First-principles data

According to PBEsol, Nb2Os3Sn2 in R3m (-2% uniaxial strain along [0001]) has a reflectance at 589 nm of 56.02 %, a refractive index at 589 nm of 5.662, an extinction coefficient at 589 nm of 2.667, a refractive index at 193 nm of 1.492 and an extinction coefficient at 193 nm of 2.478.
At the r2SCAN level, NiPdSi2 in P4mm, No. 99 shows a reflectance at 589 nm of 51.95 %, a refractive index at 589 nm of 3.478, an extinction coefficient at 589 nm of 2.983, a refractive index at 193 nm of 1.669 and an extinction coefficient at 193 nm of 2.349.
At the r2SCAN level, Lu3ScSb4 in Pm-3m, No. 221 shows a reflectance at 589 nm of 41.07 %, a refractive index at 193 nm of 1.429 and an extinction coefficient at 193 nm of 2.001.
According to r2SCAN, Ti3Fe4Sn in P4/mmm, No. 123 (on the lattice of Ti3Fe4Ga) has a reflectance at 589 nm of 55.61 %, a refractive index at 589 nm of 4.880, an extinction coefficient at 589 nm of 3.066, a refractive index at 193 nm of 1.341 and an extinction coefficient at 193 nm of 2.541.
According to G0W0+BSE, monoclinic Ba2BiTaO6 (+1.5% uniaxial strain along [001]) has a reflectance at 589 nm of 16.89 % and a refractive index at 589 nm of 2.396.
According to r2SCAN, Zr2PdNiSi4 in Pm, No. 6 has a reflectance at 589 nm of 52.94 %, a refractive index at 589 nm of 3.620, an extinction coefficient at 589 nm of 3.070, a refractive index at 193 nm of 1.694 and an extinction coefficient at 193 nm of 2.594.
At the PBEsol level, Cd3SnF2 in Cmcm, No. 63 (at 1 GPa) shows a reflectance at 589 nm of 54.51 %, a refractive index at 589 nm of 1.955, an extinction coefficient at 589 nm of 2.908, a refractive index at 193 nm of 0.763 and an extinction coefficient at 193 nm of 1.328.
According to PBEsol, Cr2GaC MAX phase (-1% biaxial strain in the (0001) plane) has a reflectance at 589 nm of 49.09 %, a refractive index at 589 nm of 4.262, an extinction coefficient at 589 nm of 2.408, a refractive index at 193 nm of 1.622 and an extinction coefficient at 193 nm of 3.280.